Computed values

Compound; Case; Functional; Remark; F 1s core-level binding energy (CLBE, from the surface's pre-adsorption vacuum level, aligned to one measured peak) [eV]
AlN(0001), with three F for every four top Al atoms; "surface F atom (bonded to Al; accepting an H bond from S; level with the adsorbate-free surface's top heavy atom; one of 5 alike) beside intact adsorbed EtSH, coverage 1.00 per nm²"; HSE06 ΔSCF on r2SCAN+rVV10 geometries; "its lab check passed, but had no case like this; the slab has an unscreened polarization field; the slab's own field lowers the top's lines by roughly 0.55 eV against the substrate's; a bond of the surface opens"; 690.43
Si(111), with one Cl on each top Si atom; "F atom (in CF2; bonded to C; one of 2 alike) of reacted CF2 (turned into CClF2 (with Cl from the slab, on Si)), coverage 0.87 per nm²"; PBEsol ΔSCF on r2SCAN+rVV10 geometries; other products may be lower; 691.97
amorphous HfO2 with 6.7 OH per nm²; "F atom (bonded to S; F-S 1.66 Å) of intact adsorbed SF4, coverage 0.84 per nm²"; r2SCAN ΔSCF on r2SCAN+rVV10 geometries; "its lab check passed, but had no case like this; one small patch, and a learned potential made the glass"; 691.59